Simulation summary

Formula; Symmetry; Functional; Remark; Bulk modulus [GPa]
Nb3Ir; Pm-3n; DFT-PBEsol; -; 239
Fe2Ni3Pt; P4/mmm; DFT-PBEsol; -; 226
Al2NP; Pmc21; DFT-PBEsol; -; 128
Ba5Sb4O15; P-3m1; DFT-PBEsol; -; 112
GaB3N4; P-43m; PET-OMAD-S (machine-learned potential); -; 307
KNaHfF6; P312; DFT-PBEsol; -; 21
Al4P2AsSb; Pmm2; DFT-PBEsol; -; 73
In3GaAsSb3; R3m; DFT-PBEsol; -; 47
Mg2SeTe; R-3m; DFT-PBEsol; -; 57
ZnSnAsSb; I212121; DFT-PBEsol; -; 53
NiGe; P213; PET-OMAD-S (machine-learned potential); -; 144
MgPd5Se; P4/mmm; DFT-PBEsol; -; 152
InGeSb; P63mc; DFT-HSE06; -; 33
Hg3S2Te; P63mc; PET-OMAD-S (machine-learned potential); -; 49
Pb2CdSnS4; R3m; PET-OMat-S (machine-learned potential); -; 56
Sr4TeSe3; Pmmm; DFT-PBEsol; -; 42
Mg3ZnS3Te; R3m; DFT-PBEsol; -; 55
InScAu2Si2; P-6m2; DFT-HSE06; -; 105
PSF3; Pmn21; rVV10; -; 9
Hf2Ti2C; P-3m1; HSEsol; -; 137
RbK4CuSb2; R-3m; DFT-PBEsol; -; 17
Mg4Co; I4/m; DFT-PBEsol; -; 50
Be2MgCdSe4; I-4; DFT-PBEsol; -; 63
Ba2ScBiO6; R-3; DFT-r2SCAN; doubtful: the cell is unstable against strain in DFT; 138